Calculated properties

According to TM, an Ag_Au center (10-fold site) in Au5MgAs (space group P4/mmm) (on 1 of 20 sublattice sites) has a density of states within about 0.4 eV of the Fermi level of 0.364 states/eV per atom.
According to HSE06, a (110)-oriented Pt5Ge surface (space group C2/m) (film thickness 8.9 Å) (remark: doubtful: it includes the strain energy of another functional's geometry) has a surface energy of 1.6 J/m².
According to revPBE0, MgZn2Hg2S3Se2 (space group C2) has a calculated band gap of 2.4 eV.
At the LDA level, an Ir_Ru center in B2 ruthenium monosilicide (on 1 of 16 sublattice sites) shows a density of states within about 0.4 eV of the Fermi level of 0.207 states/eV per atom.
According to HISS, a (100)-oriented Zn2Cu4Y surface (space group I4/mmm) (film thickness 9.5 Å) (remark: doubtful: it includes the strain energy of another functional's geometry) has a surface energy of 1.4 J/m².
According to PET-OMat-S (machine-learned potential), a (10-10)-oriented Al3FeZr3Si2 surface (space group P-62m) (film thickness 11.4 Å) has a surface energy of 1.5 J/m².
At the GGA-PBEsol level, a neutral Pt interstitial in Ca4Pt3 (space group R-3m) (28-atom cell, Pt-rich) shows a formation energy of -0.9 eV.
At the r²SCAN+SOC level, CoNi3Ge2Si2 (space group Amm2) shows a density of states within about 0.4 eV of the Fermi level of 0.235 states/eV per atom.
At the r²SCAN level, a Sn_Sb center in Ga3InN2Sb2 (space group C2) (25% Sn substitution) shows a lattice constant a of 11.62 Å, a lattice constant b of 5.387 Å, a lattice constant c of 5.575 Å, a mean distance from the doped site to its 4 nearest neighbours of 2.675 Å and a change in volume per atom of 0.362 %.
At the mTASK level, a neutral Li_i center in KFrCl2 (space group R-3m) (28 atoms per supercell) (remark: doubtful) shows a net spin moment of the cell of 1 μB.
At the GGA-PBEsol level, Fe substituting for Mn in CrMnPd6 (space group P4/mmm) (1 in 4) shows a substitution energy of 0.3 eV.
At the r²SCAN+rVV10 level, the (110) surface of Pd2Al (space group I4/mmm) (14.5 Å film) shows a density of states within about 0.2 eV of the Fermi level of 0.337 states/eV per atom.
At the GGA-PBEsol level, a film, in (100) orientation, of Ga3Ta5 (about 10 Å thick, with germanium in place of the outermost gallium) shows a mean distance to the nearest neighbour of 2.626 Å, a height between the outermost atoms of 9.092 Å and a distance from a replaced site to the nearest atom of the rest of the film of 2.612 Å.
According to r²SCAN, Sn3AsTe2 (space group C2/m) (remark: doubtful: it includes the strain energy of another functional's geometry) has a formation energy of -0.1 eV per atom.
At the r²SCAN level, a neutral Al_Cu center in Al8CuPtRh2 (space group C222) (48 atoms per supercell) shows a density of states within about 0.4 eV of the Fermi level of 0.385 states/eV per atom.
According to GGA-PBEsol, a neutral V_Ti center (site 1 of 3) in CoRu3TaTi3 (space group P4mm) (relative to the pure elements, supercell of 32 atoms) has a formation energy of 3.4 eV.
According to BLYP, a Hf_In center in damiaoite (In2Pt) (on 1 of 16 sublattice sites) (remark: doubtful: it includes the strain energy of another functional's geometry) has a substitution energy of -1.1 eV.
According to B3LYP, Mg4HfZrTi2O12 (space group R3) has a calculated band gap of 5.3 eV.
According to HSE06, Ga4B4P5TeSb2 (space group P1) (far pair) (remark: doubtful: it includes the strain energy of another functional's geometry) has an interaction energy of the pair (negative for attraction) of 0.017 eV.
According to HSE06, ST12 germanium has a calculated widest gap near the Fermi level of 0.968 eV and a calculated gap between filled and empty levels of 0.968 eV.
According to WC, CrMnFeNi5 (space group Immm) (remark: doubtful) has a calculated band gap of 0.0 eV.
At the HSE06 level, a (110)-oriented SnTiS2Se2 surface (space group Imm2) (film thickness 5.1 Å) shows a calculated band gap of 0.0 eV.
At the GGA-PBEsol level, an O_S center in MnYb2S4 (space group I41/amd) (on 1 of 16 sublattice sites) (remark: doubtful; 4f moments left out) shows a density of states within about 0.4 eV of the Fermi level of 0.010 states/eV per atom, a net spin moment of the cell of 20 μB and a spin polarisation near the Fermi level of 72.86 %.
At the HSE06 level, a neutral Se vacancy (next to 2 Mo and 1 Sn) in SnMoSe4 (space group Cm) (36-atom cell, from the pure elements) (remark: doubtful: it includes the strain energy of another functional's geometry) shows a formation energy of 1.0 eV.
According to r²SCAN, a (010)-oriented Bi2Rh2Sr surface (space group P21/m) (film thickness 7.1 Å) has a mean distance to the nearest neighbour of 2.769 Å, a distance between the film's outermost nuclei of 5.269 Å and a shortest distance between two atoms of 2.563 Å.
At the HSE06 level, a Ca_Sr center (16-fold site) in Zn2Ag9Sr3 (space group Immm) (11.1% Ca substitution) shows a density of states within about 0.4 eV of the Fermi level of 0.333 states/eV per atom.
According to BEEF-vdW, a neutral Al_Sc center in Al3AuSc2 (space group R-3m) (24 atoms per supercell) has a density of states within about 0.4 eV of the Fermi level of 0.656 states/eV per atom.
According to WC, a Bi_Sn center in SnAu8 (space group I4/mmm) (on 1 of 8 sublattice sites) has a density of states within about 0.4 eV of the Fermi level of 0.304 states/eV per atom.
According to MVS, a (001)-oriented Ta4SiSe8 surface (space group F-43m) (film thickness 5.2 Å) has a density of states within about 0.2 eV of the Fermi level of 0.504 states/eV per atom.
At the SevenNet-0 (machine-learned potential) level, a Se_Cl center (site 2 of 2) in HgTi2Cl4 (space group P-1) (on 1 of 16 sublattice sites) (remark: doubtful: it includes the strain energy of another functional's geometry) shows a substitution energy of 0.6 eV.
At the HSE12s+SOC level, a (010)-oriented AlGaSSe2 surface (space group Cc) (film thickness 17.2 Å) shows an ionization energy of 6.6 eV.
According to TM, a neutral In_Al center in AlGaInN3 (space group P63mc) (relative to the pure elements, supercell of 48 atoms) (remark: doubtful: it includes the strain energy of another functional's geometry) has a formation energy of 2.8 eV.